DFT results

Q: What does GW (G₀W₀@r²SCAN) give for the YLF(001) surface (I41/a) (5.3 Å thick film) (remark: doubtful)?
A: The theoretical E_gap is 11.37 eV.
In experiments on bulk LiYF4 (scheelite, I41/a), the band gap is 10.3 eV (single crystal).

Q: What does HISS give for a Hf dopant on a Zr site in ZrIr3B4 (P63/m) (doped with 25% hafnium)?
A: The electronic DOS in a window of about ±0.4 eV centered on the Fermi energy is 0.196 states/eV per atom.

Q: What does HSE06 give for MgLa2Cu2 (P4/mbm)?
A: The electronic DOS in a window of about ±0.2 eV centered on the Fermi energy is 0.719 states/eV per atom.

Task: estimate the HSE06 result for the Fr2Se3(110) surface (Cmc21) (19.5 Å thick film).
Answer: theoretical lowest direct bandgap 1.920 eV

Task: estimate the r2SCAN result for a Zr dopant on a Hf site in MgHf2Ga9 (P4/mmm) (1/8 substitution).
Answer: substitution energy E_sub -0.46 eV

Q: What does HSEsol give for the Ca2WO5(001) surface (C2) (5.4 Å thick film)?
A: The theoretical E_gap is 4.76 eV.

Q: What does LDA+U give for the (11-20) surface of KUF6 (R-3) (3.8 Å film)?
A: The IP is 8.64 eV.

Q: What does HSE03 give for the SrCuZnGe2(100) surface (P4/nmm) (8.6 Å thick film)?
A: The work function Φ is 3.82 eV.